Simulation summary

Task: estimate the r2SCAN result for HfO2 with a CdMo metal gate (remark: a learned potential made the glass; this method failed a lab check: effective work function on HfO₂).
Answer: effective work function 3.817 eV

Q: What does r2SCAN+rVV10 with HSE06 band edges give for P42/mnm TaO2(100) on F-43m GaN(110) (remark: this method failed a lab check: a barrier's change between two metals on one substrate)?
A: The electron barrier is 0.37 eV and the hole barrier is 2.63 eV.

Q: What does HSE06 give for Ga substituting for Si at the WSi2(110)/Si(111) interface (areal density 1.95 × 10¹⁴ cm⁻²) (remark: a nearly equal site gives another shift; the contact is strongly strained; an idealized interface; the same calculation in r2SCAN failed its lab check)?
A: The energy relative to the main interface site (in place of Si, in the interior of Si) is 0.91 eV, the energy relative to the main interface site (in place of Si, in the third atomic layer of Si) is 0.59 eV, the energy relative to the main interface site (in place of Si, in the second atomic layer of Si) is -0.01 eV and the energy relative to the main interface site (in place of Si, in the interior of WSi2) is 0.66 eV.

Task: estimate the r2SCAN+rVV10 result for Ti3AlN(100) covered by Pd13Te3(100).
Answer: work of separation 4.15 J/m², shortest distance across 2.44 Å and contact potential 0.56 eV

Q: What does r2SCAN give for ZrO2 with a largely disordered BaZr metal gate, interfacial oxygen 7 nm⁻² (remark: a learned potential made the glass; this method failed its lab check)?
A: The effective work function is 3.560 eV.

Q: What does r2SCAN+rVV10 give for Tl(0001) on AlN(11−20) (wurtzite structure) (remark: this method failed its lab check)?
A: The work of separation is 0.66 J/m², the work of adhesion (at most twice the metal's surface energy) is 0.66 J/m² and the contact angle is 66 degrees.

Task: estimate the r2SCAN+rVV10 result for TiN(001)/Zr-terminated SrZrO3(101).
Answer: spacing 2.09 Å

Task: estimate the HSE06 + SOC result for the Si/Si0.875Ge0.0625Sn0.0625 heterojunction, coherently strained to (001)-oriented Si.
Answer: electron barrier from the first layer into the second -0.002 eV, hole barrier from the first layer into the second -0.299 eV, calculated first layer's gap 1.123 eV and calculated second layer's gap 0.822 eV